acetic acid adsorbed on amorphous SiO2 with 4.1 Si-CH3 per nm² (coverage 0.69 per nm², intact) was studied in r²SCAN+rVV10 (remark: one small patch, and a learned potential made the glass; at best metastable, as a reacted form is lower in r2SCAN+rVV10), where its deformation energy of the surface equals 0.04 eV, its deformation energy of the adsorbate equals 0.01 eV, its interaction energy of the deformed adsorbate and surface equals -0.64 eV and its nonlocal dispersion term of the adsorption energy equals -0.28 eV.